{"formula": "Ba2NdMoO6", "sg": "C2/m", "xc": "r2SCAN+U", "mean Ba Bader volume [Å3]": 23.4, "mean Nd Bader volume [Å3]": 15.9, "mean Mo Bader volume [Å3]": 9.3, "mean O Bader volume [Å3]": 14.1}
{"formula": "Cs2B2S3O13", "sg": "P21/c", "xc": "r²SCAN", "minimum B–O interatomic distance [angstrom]": 1.40, "minimum S–O interatomic distance [angstrom]": 1.43, "minimum Cs–O interatomic distance [angstrom]": 3.05}
{"formula": "rocksalt dysprosium monophosphide", "xc": "r²SCAN", "average Dy Bader charge [e]": 1.77, "average P Bader charge [e]": -1.77}
{"formula": "Cu2AuGa", "sg": "P4/mmm", "xc": "r²SCAN", "reflectivity (450 nm) [%]": 56, "reflectivity (550 nm) [%]": 68, "reflectivity (633 nm) [%]": 70, "reflectivity (650 nm) [%]": 70}
{"formula": "Ba2Pt6SiP", "sg": "R-3m", "xc": "r²SCAN", "E_f [eV/atom]": -0.90}
{"formula": "K2PtNp3O12", "sg": "R-3m", "xc": "r2SCAN shifted to the HSE06 gap", "refractive index extrapolated to infinite wavelength": 2.19, "electronic dielectric constant": 4.80, "refractive index at 589 nm": 2.32, "zero-frequency electronic birefringence Δn(0)": 0.089, "birefringence (λ = 589 nm)": 0.102, "photon energy hν at the 1 per micron onset of direct absorption [eV]": 2.97}
{"formula": "WAlGe", "sg": "Fdd2", "xc": "r²SCAN", "average W Bader charge [e]": -0.89, "average Al Bader charge [e]": 1.77, "average Ge Bader charge [e]": -0.88}
{"formula": "Cu2FeGeTe4", "sg": "I-42m", "xc": "r2SCAN+rVV10", "maximum spin moment within an atomic sphere [μB]": 3.24}